Calculated properties

1. Tl3Br2I (space group P-6m2): DFT-PBEsol lowest optical phonon at the zone centre (negative if imaginary) 29.16 cm⁻¹, mean electronic relative permittivity 5.595, long-wavelength refractive index (mean over directions) 2.365
2. BiGe2SbS5, free-standing 2D crystal, biaxially strained in plane by +1.5%: DFT-PBEsol energy relative to the unstrained cell 3.416 meV/atom, mean in-plane stress, positive in tension 2.544 N/m
3. rhombohedral NbTaLi2O6 (space group R3): DFT-PBE (remark: doubtful) mean electron mass 1.40 m_e
4. monoclinic WEuBa2O6 (space group C2/m): PBE+U lattice constant a 10.54 Å, lattice constant b 6.105 Å, lattice constant c 6.190 Å, β of the conventional cell 124.9 °